First-principles data

compound; space group; method; C11 [GPa]; C12 [GPa]; C13 [GPa]; C22 [GPa]; C23 [GPa]; C33 [GPa]
CsMo2O2(PO4)(P2O7); P2/c; r2SCAN+U; 22.5; 9.0; 19.9; 85.1; 31.4; 93.4